When B on Hf's site in monoclinic HfO2 [P21/c] (net spin 1 μB at charge 0 and 0 μB at charge -1) is calculated with HISS (remark: it has rearranged away from the named sites; such barriers missed their lab check, and real ones can be far lower), the classical electron-capture energy barrier from the crossing of the configuration-coordinate curves, initial charge 0 is 2.08 eV and the Marcus barrier for electron capture in charge state 0 is 2.40 eV.